DFT (PBE) predicts that the (11-20) surface of Na3Li3Sb2 (space group P3m1) (7.6 Å film) has an E_vac − E_VBM of 3.35 eV.

GLLB-SC gives a free-standing 2D crystal of α-platinum dioxide (space group P3̄m1, #164) (2 layers) an effective mass of electrons of 1.39 m_e.

DFT (PBEsol) gives the point defect V_Ta⁰ (next to 5 As, 3 P and 1 Ta) in monoclinic ordered TaAs₁.₅P₀.₅ (space group Cm, #8) (36-atom cell, from the pure elements) a formation energy E_f of 4.46 eV.

r2SCAN meta-GGA predicts that the (100) surface of SnSi3 (space group Pmma) (7.9 Å film, hydrogen-capped) (remark: doubtful: it includes the strain energy of another functional's geometry) has a γ (relative to bulk and molecular H₂) of 0.098 J m-2.